DFT results

At the DD-PBE0 on HSE06 geometries level, Zn on Si's site next to interstitial Cu in diamond cubic Si (space group Fd-3m) (charge 0, spin 1/2, about Cs symmetry, nucleus: Si with 4 Si at 2.35 to 2.36 Å, 3.81 Å from the atom with the most spin, mean of 2 alike) (remark: the isotropic part lacks core polarization) shows a ²⁹Si Fermi contact term of -5.46 MHz and a silicon-29 dipolar hyperfine coupling constant (A∥ − A_iso)/2 of -2.38 MHz.
At the r²SCAN level, a substrate-free layer, 0.23 nm thick, parallel to the (10-10) plane of Ru (space group P6_3/mmc) (2 atomic planes, both surfaces ending in Ru 0.78 Å above the adjacent plane as cut) (remark: this method missed its lab check on elements' work functions; the relaxation wasn't fully converged; magnetic here, unlike the bulk, perhaps spuriously) shows an electron work function of 4.98 eV.
According to optB88-vdW//rev-vdW-DF2, *NCHO → *NCO + *H over Cu(111) (remark: the same calculation in rev-vdW-DF2 missed its lab check) has an Ea from the adsorbed reactant of 1.04 eV.
At the GGA-PBEsol level, nitrogen substituting for arsenic in ZB AsGa (zero net charge) shows a distance between N and its 4 nearest Ga neighbours of 2.08 Å and a N–Ga bond-stretching force constant (4 nearest Ga neighbours) of 3.9 eV/Å².
According to r2SCAN+rVV10, the band of the antisymmetric deformation of CH3 bonded to Si (24 modes per cell) on SiO2(101) (α-cristobalite) terminated by 2.4 OH and 2.4 trimethylsilyloxy groups per nm² (in-plane cell area of 1.6 nm²) (remark: such values missed their lab check in r2SCAN+rVV10; one of several forms of this termination) has a harmonic freq. (intensity-weighted avg.) of 1450 1/cm and a harmonic wavenumber ν̃ of the deuterated analogue (D instead of H) of 1046 1/cm.
According to r²SCAN, Al-W co-doped m-ZrO2 (P21/c), 6.25 cat% Al and 3.12 cat% W (zero pressure, one Zr29Al2WO64 SQS) (remark: not checked against measurements) has a calculated band gap Eg (counting any defect levels) of 3.0 eV.
At the transition-state theory on r2SCAN+rVV10 level, one triplet O2 molecule in hydrogenated amorphous silicon, with 10% H (modelled as H12Si108) (at one cell's bottleneck, centred 1.32 Å from the nearest atom of the undisturbed glass, closest contact O to H 2.11 Å) (remark: not checked against measurements; a learned potential made the glass; the search can miss sites where the gas takes an electron or reacts; for the intact gas, which may also react with the glass; the gas reacts beyond the saddle; another electronic state may be lower; uncertain by an order of magnitude or more; a real film may be far more permeable) shows a log10 of that cell's dilute-gas permeability in mol/(m s Pa) at 25 °C of -36.2, a log10 of that cell's dilute-gas permeability in mol/(m s Pa) at 200 °C of -28.5 and a log10 of that cell's dilute-gas permeability in mol/(m s Pa) at 400 °C of -24.5.
At the rev-vdW-DF2 level, Ta(HBr)(NH2)* → Ta(NH2)* + HBr* on the N-terminated ε-TaN(10-11) surface shows a length of the breaking Ta-Br bond in the transition state of 3.74 Å, a transition-state imaginary-mode wavenumber with immobile slab atoms, sign dropped of 34 1/cm, a net atomic Bader charges summed over the adsorbate in the transition state of 0.70 e and an E_ZPE(TS) − E_ZPE(IS) of -0.01 eV.
According to PBE0-D3(BJ)//ωB97X-D3(BJ), the reaction FeOF2(g) → FeOF(g) + F(g) (remark: not checked against measurements; the double hybrid and the other functionals disagree; a ground state's spin is unsure) has a BDE(0 K) of 3.41 eV.
According to CCSD(T)//ωB97X-D3(BJ), the gas-phase dissociation RuOBr4 → RuBr4 + O (remark: not checked against measurements; some of this molecule's thresholds have a large triples correction) has a BDE(0 K) of 3.53 eV.
According to HSE06 ΔSCF on r2SCAN+rVV10 geometries, a P atom (bonded to 3 H, and to Hf of the surface) of intact adsorbed PH3 on clean m-HfO2(-111) (adsorbate coverage of 0.76 per nm²) (remark: not checked against measurements) has a ΔEB(P 2p3/2) relative to P bound to 3 H in PH3(g) of -0.32 eV.
At the detailed balance with unit sticking on r2SCAN+rVV10//rev-vdW-DF2 level, WO3 adsorbed on the W(110) surface (remark: the same calculation in rev-vdW-DF2 missed its lab check on binding energies) shows a log10(k_des/s⁻¹) at 200 °C of -52.9, a log10(k_des/s⁻¹) at 300 °C of -40.7 and a log10(k_des/s⁻¹) at 400 °C of -32.1.